Computed values

- NbFeIr2 [P4/mmm]: DFT-r2SCAN lattice constant a 3.940 Å, lattice constant c 3.733 Å
- Ga8Ge [C2/m], Sn atom occupying a Ga lattice site (next to 8 Ga and 1 Ge), 1 in every 24 substituted: DFT-PBEsol density of states within about 0.4 eV of the Fermi level 0.424 states/eV per atom